{"compound": "ScSn3", "space_group": "Cmcm, #63", "method": "r2SCAN", "elastic stiffness C44 [GPa]": 33.1, "elastic stiffness C55 [GPa]": 56.1, "elastic stiffness C66 [GPa]": 31.9}
{"compound": "La4SiBi2", "space_group": "I-42d, #122", "method": "r²SCAN+rVV10", "elastic stiffness C11 [GPa]": 109, "elastic stiffness C12 [GPa]": 35.2, "elastic stiffness C13 [GPa]": 20.1, "elastic stiffness C33 [GPa]": 85.9, "elastic stiffness C44 [GPa]": 21.9, "elastic stiffness C66 [GPa]": 28.0}
{"compound": "FeSn2F6", "space_group": "P-1, #2", "method": "r²SCAN+U+rVV10", "elastic stiffness C44 [GPa]": 26.2, "elastic stiffness C55 [GPa]": 11.7, "elastic stiffness C66 [GPa]": 11.5, "elastic stiffness C14 [GPa]": 1.6, "elastic stiffness C15 [GPa]": 0.2, "elastic stiffness C16 [GPa]": -0.6}
{"compound": "MnFe5Co6", "space_group": "Immm, #71", "method": "r2SCAN", "elastic stiffness C44 [GPa]": 154, "elastic stiffness C55 [GPa]": 90.4, "elastic stiffness C66 [GPa]": 153}
{"compound": "Ca4GeN4", "space_group": "P-1, #2", "method": "r2SCAN", "elastic stiffness C44 [GPa]": 46.4, "elastic stiffness C55 [GPa]": 48.4, "elastic stiffness C66 [GPa]": 63.5, "elastic stiffness C14 [GPa]": -5.6, "elastic stiffness C15 [GPa]": 12.9, "elastic stiffness C16 [GPa]": -7.6}
{"compound": "Rb2SiP4O13", "space_group": "P-1, #2", "method": "r2SCAN", "elastic stiffness C45 [GPa]": -2.6, "elastic stiffness C46 [GPa]": -1.9, "elastic stiffness C56 [GPa]": 8.3}
{"compound": "Ca2PdAu3In2", "space_group": "P3m1, #156", "method": "r2SCAN", "elastic stiffness C11 [GPa]": 125, "elastic stiffness C12 [GPa]": 76.2, "elastic stiffness C13 [GPa]": 51.0, "elastic stiffness C33 [GPa]": 105, "elastic stiffness C44 [GPa]": 29.1, "elastic stiffness C14 [GPa]": 3.6}
{"compound": "Bi7O4(PO4)4", "space_group": "P-1", "method": "r2SCAN", "elastic stiffness C45 [GPa]": 3.0, "elastic stiffness C46 [GPa]": 3.2, "elastic stiffness C56 [GPa]": 2.2}
{"compound": "Ag3MoO3F3", "space_group": "R3, #146", "method": "r2SCAN", "elastic stiffness C15 [GPa]": -3.9}
{"compound": "Zn7Ga3", "space_group": "C2/m, #12", "method": "r2SCAN", "elastic stiffness C44 [GPa]": 32.0, "elastic stiffness C55 [GPa]": 50.2, "elastic stiffness C66 [GPa]": 6.7, "elastic stiffness C15 [GPa]": -13.2, "elastic stiffness C25 [GPa]": 6.1, "elastic stiffness C35 [GPa]": -10.9}
{"compound": "VIr3Al2", "space_group": "P4/mmm, #123", "method": "r2SCAN", "elastic stiffness C11 [GPa]": 483, "elastic stiffness C12 [GPa]": 101, "elastic stiffness C13 [GPa]": 193, "elastic stiffness C33 [GPa]": 369, "elastic stiffness C44 [GPa]": 158, "elastic stiffness C66 [GPa]": 130}
{"compound": "C2H9N5O7", "space_group": "P-1", "method": "r²SCAN+rVV10", "elastic stiffness C24 [GPa]": -4.0, "elastic stiffness C25 [GPa]": -2.8, "elastic stiffness C26 [GPa]": 9.2, "elastic stiffness C34 [GPa]": 5.4, "elastic stiffness C35 [GPa]": -0.1, "elastic stiffness C36 [GPa]": 3.6}
{"compound": "In5Ga2Sn2", "space_group": "C2/m", "method": "r2SCAN", "elastic stiffness C11 [GPa]": 46.8, "elastic stiffness C12 [GPa]": 30.1, "elastic stiffness C13 [GPa]": 29.2, "elastic stiffness C22 [GPa]": 50.7, "elastic stiffness C23 [GPa]": 40.9, "elastic stiffness C33 [GPa]": 66.3}
{"compound": "CaSn3Te4", "space_group": "I4/mmm", "method": "r²SCAN+rVV10", "elastic stiffness C11 [GPa]": 125, "elastic stiffness C12 [GPa]": 5.9, "elastic stiffness C13 [GPa]": 6.3, "elastic stiffness C33 [GPa]": 123, "elastic stiffness C44 [GPa]": 15.2, "elastic stiffness C66 [GPa]": 16.1}
{"compound": "SrPdIn2", "space_group": "Cmcm, #63", "method": "r2SCAN", "elastic stiffness C11 [GPa]": 104, "elastic stiffness C12 [GPa]": 39.6, "elastic stiffness C13 [GPa]": 56.0, "elastic stiffness C22 [GPa]": 58.7, "elastic stiffness C23 [GPa]": 28.4, "elastic stiffness C33 [GPa]": 89.7}
{"compound": "Ca2AlVO5", "space_group": "Cm", "method": "r²SCAN+U", "elastic stiffness C44 [GPa]": 69.3, "elastic stiffness C55 [GPa]": 86.9, "elastic stiffness C66 [GPa]": 70.2, "elastic stiffness C15 [GPa]": 4.3, "elastic stiffness C25 [GPa]": 17.1, "elastic stiffness C35 [GPa]": 2.8}
{"compound": "Ba2HoInSe5", "space_group": "Cmc21, #36", "method": "r²SCAN+rVV10", "elastic stiffness C44 [GPa]": 20.5, "elastic stiffness C55 [GPa]": 34.1, "elastic stiffness C66 [GPa]": 26.0}
{"compound": "TiNb3Mn8", "space_group": "Cm, #8", "method": "r2SCAN", "elastic stiffness C11 [GPa]": 219, "elastic stiffness C12 [GPa]": 26.1, "elastic stiffness C13 [GPa]": 52.3, "elastic stiffness C22 [GPa]": 229, "elastic stiffness C23 [GPa]": 20.2, "elastic stiffness C33 [GPa]": 221}
{"compound": "Ca2Ti6O11N2", "space_group": "Cm, #8", "method": "r2SCAN", "elastic stiffness C11 [GPa]": 150, "elastic stiffness C12 [GPa]": 108, "elastic stiffness C13 [GPa]": 72.0, "elastic stiffness C22 [GPa]": 312, "elastic stiffness C23 [GPa]": 95.1, "elastic stiffness C33 [GPa]": 276}
{"compound": "Fe8Co2Ge", "space_group": "C2/m, #12", "method": "r2SCAN", "elastic stiffness C11 [GPa]": 232, "elastic stiffness C12 [GPa]": 132, "elastic stiffness C13 [GPa]": 143, "elastic stiffness C22 [GPa]": 224, "elastic stiffness C23 [GPa]": 141, "elastic stiffness C33 [GPa]": 239}
{"compound": "TaMoAs4", "space_group": "Cm, #8", "method": "r2SCAN", "elastic stiffness C46 [GPa]": 18.4}
{"compound": "LaCoCuSi2", "space_group": "I-4m2", "method": "r2SCAN", "elastic stiffness C11 [GPa]": 207, "elastic stiffness C12 [GPa]": 52.1, "elastic stiffness C13 [GPa]": 81.1, "elastic stiffness C33 [GPa]": 186, "elastic stiffness C44 [GPa]": 102, "elastic stiffness C66 [GPa]": 81.2}
{"compound": "C6H12N2S2", "space_group": "P21/c, #14", "method": "r²SCAN+rVV10", "elastic stiffness C44 [GPa]": 7.2, "elastic stiffness C55 [GPa]": 9.6, "elastic stiffness C66 [GPa]": 9.4, "elastic stiffness C15 [GPa]": 1.2, "elastic stiffness C25 [GPa]": -2.0, "elastic stiffness C35 [GPa]": 1.2}
{"compound": "Ba2TiVO6", "space_group": "I4/mmm, #139", "method": "r²SCAN+U", "elastic stiffness C11 [GPa]": 319, "elastic stiffness C12 [GPa]": 64.9, "elastic stiffness C13 [GPa]": 100, "elastic stiffness C33 [GPa]": 310, "elastic stiffness C44 [GPa]": 123, "elastic stiffness C66 [GPa]": 95.3}